ZnTe, $\mathrm{C_{Te}}$ defect, charge -2
functional: r2SCAN
C self-force constant (same in all directions): 15.0 eV/Å²